Simulation summary

Q: What does r2SCAN+rVV10 give for HgV2Te4 (space group C2/m)?
A: The Fermi-level DOS projected onto Hg 5d orbitals (per eV per Hg atom) is 0.012, the Fermi-level DOS projected onto V 3d orbitals (per eV per V atom) is 0.69, the Fermi-level DOS projected onto Te 5s orbitals (per eV per Te atom) is 0.008 and the Fermi-level DOS projected onto Te 5p orbitals (per eV per Te atom) is 0.26.